r²SCAN gives Sr3Ta5O15 (P4/mbm) a theoretical density of 7.63 g/cc.

r²SCAN predicts that the barium aluminum fluoride Ba5Al3F19 (I4/m) has a theoretical density of 4.72 g/cc.